Computed values

- Sc_Ni in NiAl(100) (Al-terminated, site depth 1.4 Å): BEEF-vdW on rescaled rev-vdW-DF2 geometries (remark: the same calculation in rev-vdW-DF2 missed its lab check on pure metals; metastable, as a structure with a displaced host atom lies lower) E_segr from a like site at 4.3 Å depth to this site (negative if exothermic) -0.79 eV
- indium monophosphide (F4̄3m, #216), Li in an interstitial site at the intrinsic (111) stacking fault, charge +1: HSE06 on r2SCAN geometries (VASP) (remark: not checked against measurements; uncertain by about 0.005 eV from the potential step across the fault) minimum segregation energy over sites in the planar fault, for the side of the polar fault on which the defect has the lower energy, negative if bound to the fault 0.199 eV, dopant segregation energy at the most favorable site near the fault, taken from the side of the polar fault with the lower dopant energy, negative values meaning segregation is favored -0.003 eV
- H_Co defect 3.0 Å beneath the Co/Si-terminated (100) surface of CoSi, H sits at the side of the vacancy, whose formation is included: rev-vdW-DF2 (remark: this method missed its lab check on pure metals) E_segr from a like site at 4.3 Å depth to this site (negative if exothermic) -0.14 eV
- moly disilicide (I4/mmm, #139), Si replacing Mo at a stacking fault with (110) fault plane, with a shift of 1/4[1-11]: RPBE on r2SCAN geometries (remark: not checked against measurements; a lower structure may be missing) segregation energy at the site closest to the fault plane (negative = bound) -0.448 eV
- ZnS (F-43m), Cu on Zn's site at the intrinsic stacking fault on (111), charge -1: HSE06 on r2SCAN geometries (remark: not checked against measurements) dopant segregation energy at the site closest to the fault plane, taken from the side of the polar fault with the lower dopant energy, negative values meaning segregation is favored 0.030 eV, dopant segregation energy at the most favorable site near the fault, taken from the side of the polar fault with the lower dopant energy, negative values meaning segregation is favored -0.004 eV
- carbon (Fd3̄m, #227), Sb substituting for C at an intrinsic stacking fault (ISF) on (111), charge 0, with its carrier, as in a heavily doped crystal: PBEsol on rescaled r2SCAN geometries (VASP) (remark: not checked against measurements) segregation energy at the site closest to the fault plane (negative = bound) -0.608 eV
- In_Si defect 2.6 Å beneath the Si/Ti-terminated (0001) surface of Ti₅Si₃: RPBE on rescaled rev-vdW-DF2 geometries (remark: the same calculation in rev-vdW-DF2 missed its lab check on pure metals; reference state: run without spin, though it may be magnetic) E_segr from a like site at 5.1 Å depth to this site (negative if exothermic) -0.07 eV
- zirconium (P6₃/mmc, #194), substitutional Ru solute on the Zr site at the (0001) deformation fault (I2): r²SCAN (remark: not checked against measurements; a lower structure may be missing) segregation energy at the site closest to the fault plane (negative = bound) -0.001 eV, E_seg at the most stable site near the fault, negative for binding -0.211 eV